Simulation summary

formula & space group & functional & remark & net magnetization [μB per atom] \\
\hline
triclinic PbTeS11 & P1 & PBE & - & 0.00 \\
Ca7Ir3 & Im-3m & r2SCAN & - & 0.00 \\
orthorhombic ReCl5 & C222_1 & r2SCAN+rVV10 & the magnetic order is undecided & 0.33 \\
cubic TlRb2AsI6 & Fm-3m & r2SCAN & - & 0.00 \\
monoclinic ZrCu2BaSe4 & C2/m & r2SCAN+rVV10 & - & 0.00 \\
monoclinic SnCsBr3 & C2/m & r2SCAN+rVV10 & - & 0.00 \\
rhombohedral EuCa3N2H2 & R3m & r2SCAN & the magnetic order is undecided & 0.88 \\
rhombohedral Sc2Y2Ba3O9 & R-3 & PBE & - & 0.00 \\
rhombohedral CuK7F9 & R3m & r2SCAN & - & 0.00 \\
rhombohedral TiPtMn2O6 & R3 & r2SCAN+U & - & 0.00 \\
hexagonal LuTeF & P6_3/mmc & r2SCAN+rVV10 & - & 0.00 \\
tetragonal FeCsO2 & I-4 & r2SCAN+U & - & 0.00 \\
rhombohedral HfPbF6 & R-3 & r2SCAN & - & 0.00 \\
triclinic NiCr3Ba2As4 & P-1 & r2SCAN & - & 1.00 \\
Y2SiBr2 & R-3m & r2SCAN+rVV10 & - & 0.00 \\
monoclinic Gd3TlO6 & C2/m & r2SCAN & - & 0.00 \\
tetragonal Fe2Sc5Sb & I4/mcm & PBE & - & 0.00 \\
Sr2Mn2BiAs3 & Pm & r2SCAN & - & 0.00 \\
triclinic MoNbO5 & P-1 & r2SCAN & - & 0.00 \\
CuInF6 & Pnn2 & r2SCAN & - & 0.00 \\
Cs2SiSe3 & C2/m & r2SCAN & - & 0.00 \\
monoclinic Hg3Te2Br2 & C2 & optB86b-vdW & - & 0.00 \\
tetragonal GaSmGe & I4_1md & r2SCAN & 4f moments left out & 0.00 \\
orthorhombic PtCs4I2 & Cmmm & PBE & - & 0.00 \\
orthorhombic SrLiSb & Pnma & PBE & - & 0.00 \\
monoclinic Al3TlTe5 & Cc & r2SCAN & - & 0.00 \\
tetragonal ZrRb3F7 & P4/mbm & r2SCAN & - & 0.00 \\
tetragonal CeKCs2I6 & I4/m & r2SCAN+U & the magnetic order is undecided & 0.10 \\
Ba3TiRe2O9 & Amm2 & r2SCAN+U & - & 0.00 \\
monoclinic Al2CaO4 & P2/m & r2SCAN & - & 0.00 \\
orthorhombic BeGeN2 & Pna2_1 & r2SCAN & - & 0.00 \\
ZnInSnN3 & Cm & r2SCAN & - & 0.00 \\